Simulation summary

According to r2SCAN+rVV10, a shorted capacitor of polar (Pca21) Hf0.5Zr0.5O2 (001) between Ni(001) electrodes (4 cation planes thick, ordered alloy, fcc Ni strained to fit the film, abrupt single-domain model, polarization counted from cubic fluorite) (remark: not checked against measurements) has a lower principal strain of the electrode to fit the film (positive if tensile) of -3.2 % and a higher principal strain of the electrode to fit the film (positive if tensile) of 0.8 %.
At the r2SCAN+rVV10 level, a shorted capacitor of wurtzite Al0.86Sc0.14N (0001) between N-ended WN(0001) electrodes (8 cation planes thick, ordered alloy with zigzag chains of the rarer cation, NiAs-type WN strained to fit the film, abrupt single-domain model) (remark: not checked against measurements) shows a lower principal strain of the electrode to fit the film (positive if tensile) of -1.3 % and a higher principal strain of the electrode to fit the film (positive if tensile) of -1.0 %.
According to r2SCAN+rVV10, a shorted capacitor of tetragonal (P4mm) PbTiO3 (001) between Ag(001) electrodes (16 cation planes thick, ending in TiO2 below and PbO above, fcc Ag strained to fit the film, abrupt single-domain model) (remark: not checked against measurements) has a lower principal strain of the electrode to fit the film (positive if tensile) of -5.0 % and a higher principal strain of the electrode to fit the film (positive if tensile) of -5.0 %.
According to r2SCAN+rVV10, a wurtzite Zn0.67Mg0.33O(0001) film sandwiched between Si-terminated CoSi2(111) electrodes under short-circuit conditions (8 cation planes thick, ordered alloy with zigzag chains of the rarer cation, fluorite-type CoSi2 strained to fit the film, single domain) (remark: not checked against measurements) has a lower principal strain of the electrode to fit the film (positive if tensile) of -2.2 % and a higher principal strain of the electrode to fit the film (positive if tensile) of -2.1 %.
At the r2SCAN+rVV10 level, tetragonal (P4mm) PbZr0.5Ti0.5O3(001) sandwiched between short-circuited Cr(001) electrodes (16 cation planes thick, ending in (Zr,Ti)O2 below and PbO above, ordered alloy, bcc Cr strained to fit the film, abrupt single-domain model) (remark: not checked against measurements) shows a lower principal strain of the electrode to fit the film (positive if tensile) of 0.0 % and a higher principal strain of the electrode to fit the film (positive if tensile) of 0.0 %.